DFT results

With r2SCAN+rVV10, for one domain at 0 K, we obtain for HgZn3Te4 (I-42m) an absolute c-axis piezoelectric strain coefficient d_33 of 0.0 pC/N.
Calculations on CaLi2SiO4 (I-42m) with r2SCAN, for one domain at 0 K yield an absolute c-axis piezoelectric strain coefficient d_33 of 0.0 pC/N.
With r2SCAN, for one domain at 0 K, we obtain for GeS2 (I-42d) an absolute c-axis piezoelectric strain coefficient d_33 of 0.0 pC/N.
Calculations on La3AlO6 (Cmc21) with r2SCAN+rVV10, for one domain at 0 K yield an absolute c-axis piezoelectric strain coefficient d_33 of 0.6 pC/N.
Calculations on AlCdAsSe (Pca2_1) with r2SCAN, for one domain at 0 K yield an absolute c-axis piezoelectric strain coefficient d_33 of 1.8 pC/N.
Calculations on GaMg2SbO6 (R3) with r2SCAN, for one domain at 0 K yield an absolute c-axis piezoelectric strain coefficient d_33 of 1.8 pC/N.
With PBEsol, for one domain at 0 K, we obtain for AlAs an absolute c-axis piezoelectric strain coefficient d_33 of 0.0 pC/N.
Calculations on fresnoite-type VBa2Si2O8 with r2SCAN+U, for one domain at 0 K yield an absolute c-axis piezoelectric strain coefficient d_33 of 7.8 pC/N.
With r2SCAN+rVV10, for one domain at 0 K, we obtain for HgMg2S3 (Fdd2) an absolute c-axis piezoelectric strain coefficient d_33 of 0.2 pC/N.
With r2SCAN+rVV10, for one domain at 0 K, we obtain for Bi2TeS2 (R3m) an absolute c-axis piezoelectric strain coefficient d_33 of 17.4 pC/N.
Calculations on In2TeO6 (P321) with r2SCAN, for one domain at 0 K yield an absolute c-axis piezoelectric strain coefficient d_33 of 0.0 pC/N.
With r2SCAN, for one domain at 0 K, we obtain for Na3PO4 (Pmn21) an absolute c-axis piezoelectric strain coefficient d_33 of 12.8 pC/N.
Calculations on ZnTe with PBEsol, for one domain at 0 K yield an absolute c-axis piezoelectric strain coefficient d_33 of 0.0 pC/N.
With r2SCAN, for one domain at 0 K, we obtain for Ga5La3GeO14 (P3) an absolute c-axis piezoelectric strain coefficient d_33 of 0.1 pC/N.
With r2SCAN+rVV10, for one domain at 0 K, we obtain for ordered Mg0.125Zn0.875O (P3m1) an absolute c-axis piezoelectric strain coefficient d_33 of 13.4 pC/N.
With r2SCAN, for one domain at 0 K, we obtain for Al2BiLaO6 (Imm2) an absolute c-axis piezoelectric strain coefficient d_33 of 10.1 pC/N.
Calculations on beta-La2WO6 (P212121) with r2SCAN, for one domain at 0 K yield an absolute c-axis piezoelectric strain coefficient d_33 of 0.0 pC/N.
Calculations on Sc2SnO5 (Amm2) with r2SCAN, for one domain at 0 K yield an absolute c-axis piezoelectric strain coefficient d_33 of 0.5 pC/N.
Calculations on ScSbO3 (R3m) with r2SCAN, for one domain at 0 K yield an absolute c-axis piezoelectric strain coefficient d_33 of 4.5 pC/N.
Calculations on GaLa3O6 (Cmc2_1) with r2SCAN+rVV10, for one domain at 0 K yield an absolute c-axis piezoelectric strain coefficient d_33 of 0.5 pC/N.
Calculations on AlNiTeO6 (Pc) with r2SCAN+U, for one domain at 0 K yield an absolute c-axis piezoelectric strain coefficient d_33 of 2.4 pC/N.